compound	system	functional	remark	result
isolated slab with 8 metal-atom layers built from bulk P21/c HfO2 in the (110) orientation	H2O adsorbed on both faces, 2 per 38 Å² on each	one-shot HSE06 on r2SCAN+rVV10 orbitals and geometries	this method missed its lab check; sensitive to the arrangement of H; the k-mesh can miss a band edge	ionisation energy from the bulk band edge (mean of both faces) 6.47 eV
freestanding (011)-oriented Hf0.5Zr0.5O2 thin film 4 cation layers thick, cut from the ferroelectric orthorhombic Pca2_1 phase	spontaneous polarization along c, Hf and Zr on alternating atomic planes, 1 F⁻ per 37 Å² added at the positive surface with an equal number of O exchanged for F at the negative one	HSE06 on r2SCAN+rVV10 geometries	not checked against measurements; the k-mesh can miss a band edge	ionisation energy E_I on the P+ side 9.17 eV; E_vac − E_VBM at the negative polar surface 7.18 eV; electron affinity (EA) on the face with positive polarisation charge 3.80 eV; depth of the conduction band minimum below the vacuum level of the negative polar face 1.82 eV; calculated energy gap (counting any surface states) 5.4 eV
a free-standing (100) film of 6 cation layers cut from antipolar orthorhombic (Pbca) ZrO2	indexed on a 10.1 × 5.3 × 5.1 Å cell, with 4 H2O taken up on each face per 27 Å² cell	HSE06 on r2SCAN+rVV10 geometries	this method missed its lab check; some molecules are loosely bound and turn easily; sensitive to the arrangement of H; the k-mesh can miss a band edge	ionisation energy from the bulk band edge (mean of both faces) 8.79 eV